| Compound | Case | Functional | Remark | Result |
|---|---|---|---|---|
| isolated neutral Cr–Tl atom pair | lowest electronic state found, unrestricted calculation | scalar-relativistic r2SCAN | - | net number of unpaired spins (1.3 Å apart) 7; net number of unpaired spins (2.4 Å apart) 5; net number of unpaired spins (2.6 Å apart) 5 |
| isolated neutral Ni–Cd atom pair | lowest electronic state found, unrestricted calculation | scalar-relativistic r2SCAN | - | net number of unpaired spins (1.5 Å apart) 0.00; net number of unpaired spins (1.6 Å apart) 0.00; net number of unpaired spins (2 Å apart) 2; net number of unpaired spins (2.2 Å apart) 2; net number of unpaired spins (2.4 Å apart) 2 |
| isolated neutral Ne–In atom pair | lowest electronic state found, unrestricted calculation | scalar-relativistic r2SCAN | - | net number of unpaired spins (1.8 Å apart) 1; net number of unpaired spins (2 Å apart) 1; net number of unpaired spins (2.2 Å apart) 1; net number of unpaired spins (2.4 Å apart) 1; net number of unpaired spins (2.6 Å apart) 1; net number of unpaired spins (2.8 Å apart) 1 |
| isolated neutral Na–Ga atom pair | lowest electronic state found, unrestricted calculation | scalar-relativistic Hartree-Fock | unlike r2SCAN's | net number of unpaired spins (0.6 Å apart) 2 |
| an isolated pair of neutral Si and P atoms | lowest electronic state found, spin-unrestricted | scalar-relativistic ωB97M-V | unlike r2SCAN's | net number of unpaired spins (0.3 Å apart) 3 |
| isolated neutral S–S diatomic system | lowest electronic state found, unrestricted calculation | scalar-relativistic r2SCAN | - | net number of unpaired spins (0.9 Å apart) 2; net number of unpaired spins (1 Å apart) 2; net number of unpaired spins (1.1 Å apart) 2; net number of unpaired spins (1.2 Å apart) 2; net number of unpaired spins (1.3 Å apart) 2; net number of unpaired spins (1.4 Å apart) 2 |
| an isolated pair of neutral Na and Ba atoms | lowest electronic state found, spin-unrestricted | scalar-relativistic r2SCAN | spin-contaminated, so the true ground state's may differ | net number of unpaired spins (1.6 Å apart) 1; net number of unpaired spins (1.8 Å apart) 1; net number of unpaired spins (2 Å apart) 1; net number of unpaired spins (2.2 Å apart) 1; net number of unpaired spins (2.4 Å apart) 1; net number of unpaired spins (2.6 Å apart) 1 |
| isolated neutral V–Os atom pair | lowest electronic state found, unrestricted calculation | scalar-relativistic r2SCAN | - | net number of unpaired spins (0.3 Å apart) 5; net number of unpaired spins (0.35 Å apart) 5; net number of unpaired spins (0.4 Å apart) 1; net number of unpaired spins (0.45 Å apart) 3; net number of unpaired spins (0.5 Å apart) 3; net number of unpaired spins (0.6 Å apart) 3 |
| isolated neutral Cr–Nb atom pair | lowest electronic state found, unrestricted calculation | scalar-relativistic LDA | unlike r2SCAN's | net number of unpaired spins (0.4 Å apart) 1 |
| an isolated pair of neutral Y and Tc atoms | lowest electronic state found, spin-unrestricted | scalar-relativistic r2SCAN | spin-contaminated, so the true ground state's may differ | net number of unpaired spins (0.4 Å apart) 0.00; net number of unpaired spins (0.45 Å apart) 0.00; net number of unpaired spins (0.5 Å apart) 0.00 |
| isolated neutral S–Hf atom pair | lowest electronic state found, unrestricted calculation | scalar-relativistic ωB97M-V | unlike r2SCAN's | net number of unpaired spins (0.9 Å apart) 0.00; net number of unpaired spins (1.1 Å apart) 2; net number of unpaired spins (1.2 Å apart) 2; net number of unpaired spins (1.3 Å apart) 0.00 |
| isolated neutral Ar–Ba atom pair | lowest electronic state found, unrestricted calculation | scalar-relativistic r2SCAN | - | net number of unpaired spins (2.6 Å apart) 0.00; net number of unpaired spins (2.8 Å apart) 0.00; net number of unpaired spins (3 Å apart) 0.00; net number of unpaired spins (3.25 Å apart) 0.00; net number of unpaired spins (3.5 Å apart) 0.00; net number of unpaired spins (3.75 Å apart) 0.00 |
| isolated neutral S–Sc atom pair | lowest electronic state found, unrestricted calculation | scalar-relativistic r2SCAN | - | net number of unpaired spins (0.15 Å apart) 1; net number of unpaired spins (0.2 Å apart) 1; net number of unpaired spins (0.25 Å apart) 1; net number of unpaired spins (0.3 Å apart) 3; net number of unpaired spins (0.35 Å apart) 3; net number of unpaired spins (0.4 Å apart) 1 |
| isolated neutral Nb–Os atom pair | lowest electronic state found, unrestricted calculation | scalar-relativistic r2SCAN | - | net number of unpaired spins (1.5 Å apart) 1; net number of unpaired spins (1.6 Å apart) 1; net number of unpaired spins (1.8 Å apart) 1 |
| isolated neutral Kr–Pd atom pair | lowest electronic state found, unrestricted calculation | scalar-relativistic r2SCAN | - | net number of unpaired spins (1.5 Å apart) 0.00; net number of unpaired spins (1.6 Å apart) 0.00; net number of unpaired spins (1.8 Å apart) 0.00; net number of unpaired spins (2 Å apart) 0.00; net number of unpaired spins (2.2 Å apart) 0.00; net number of unpaired spins (2.4 Å apart) 0.00 |
| isolated neutral Li–Cl atom pair | lowest electronic state found, unrestricted calculation | scalar-relativistic r2SCAN | - | net number of unpaired spins (1.4 Å apart) 0.00; net number of unpaired spins (1.5 Å apart) 0.00 |
| isolated neutral Pd–Pb atom pair | lowest electronic state found, unrestricted calculation | scalar-relativistic PBE0 | unlike r2SCAN's | net number of unpaired spins (0.6 Å apart) 2 |
| isolated neutral Ar–Nb atom pair | lowest electronic state found, unrestricted calculation | scalar-relativistic CCSD(T) | unlike r2SCAN's | net number of unpaired spins (0.5 Å apart) 1; net number of unpaired spins (1.2 Å apart) 1; net number of unpaired spins (1.4 Å apart) 3; net number of unpaired spins (1.5 Å apart) 3; net number of unpaired spins (1.6 Å apart) 3 |
| isolated neutral Ne–Se atom pair | lowest electronic state found, unrestricted calculation | scalar-relativistic r2SCAN | - | net number of unpaired spins (0.15 Å apart) 2; net number of unpaired spins (0.2 Å apart) 2; net number of unpaired spins (0.25 Å apart) 0.00; net number of unpaired spins (0.3 Å apart) 0.00; net number of unpaired spins (0.35 Å apart) 0.00; net number of unpaired spins (0.4 Å apart) 0.00 |
| isolated neutral Sb–Hg atom pair | lowest electronic state found, unrestricted calculation | scalar-relativistic r2SCAN | - | net number of unpaired spins (0.4 Å apart) 1; net number of unpaired spins (0.45 Å apart) 1; net number of unpaired spins (0.5 Å apart) 1; net number of unpaired spins (0.6 Å apart) 3; net number of unpaired spins (0.7 Å apart) 1; net number of unpaired spins (0.8 Å apart) 1 |
| isolated neutral H–Cr atom pair | lowest electronic state found, unrestricted calculation | scalar-relativistic r2SCAN | - | net number of unpaired spins (0.25 Å apart) 5; net number of unpaired spins (0.3 Å apart) 5; net number of unpaired spins (0.35 Å apart) 5; net number of unpaired spins (0.4 Å apart) 5; net number of unpaired spins (0.45 Å apart) 5; net number of unpaired spins (0.5 Å apart) 5 |
| isolated neutral Rb–Te atom pair | lowest electronic state found, unrestricted calculation | scalar-relativistic Hartree-Fock | unlike r2SCAN's | net number of unpaired spins (0.4 Å apart) 3; net number of unpaired spins (0.45 Å apart) 5 |
| isolated neutral Ni–Nb atom pair | lowest electronic state found, unrestricted calculation | scalar-relativistic r2SCAN | - | net number of unpaired spins (1.2 Å apart) 3; net number of unpaired spins (1.3 Å apart) 3; net number of unpaired spins (1.4 Å apart) 3; net number of unpaired spins (1.5 Å apart) 3; net number of unpaired spins (1.6 Å apart) 3; net number of unpaired spins (1.8 Å apart) 3 |
| an isolated pair of neutral Y and Rh atoms | lowest electronic state found, spin-unrestricted | scalar-relativistic r2SCAN | - | net number of unpaired spins (0.3 Å apart) 2; net number of unpaired spins (0.45 Å apart) 2; net number of unpaired spins (0.5 Å apart) 2; net number of unpaired spins (0.6 Å apart) 2; net number of unpaired spins (0.7 Å apart) 2; net number of unpaired spins (0.8 Å apart) 0.00 |